Calculated properties

r2SCAN+rVV10 gives the reaction [C2H3O2]* + Mo(cht)(CO)3 → [C2H3O2]Mo(cht)(CO)2* + CO (Mo(cht)(CO)3 = tricarbonyl(cycloheptatriene)molybdenum) at a full inhibitor layer of acetic acid (bound by AcOH + NH2* → C2H3O2* + NH3; 4.3 per nm²), less one molecule per cell, on amorphous Si3N4 with 4.3×10¹⁴ cm⁻² NH2 and 4.3×10¹⁴ cm⁻² NH (cell footprint 1.16 nm²) (remark: not checked against measurements; its edge-sharing tetrahedra may be unusually reactive; one patch of a glass that a learned potential made; the separated products may be too high; the slab has a lower form) an overall energy change of reaction from isolated reactants to isolated products of 0.98 eV.